Simulation summary

We ran r²SCAN+rVV10//rev-vdW-DF2 on the reaction SiC* → C* + Si* on Mo(110) (remark: not checked against measurements) and found that its energy change of the surface reaction, each species adsorbed on its own is -0.41 eV. We ran RPBE//r²SCAN+rVV10 on the etch step *RuO3 + *Cl → RuO3Cl(g) (the Ru is an adatom, and takes Cl from the terrace) on Ru(0001) with 6.0 Cl per nm² on its terrace (1.01 nm² cell) (remark: not checked against measurements; the product is barely a minimum) and found that its reaction energy with the adsorbed products as the final state is 0.69 eV.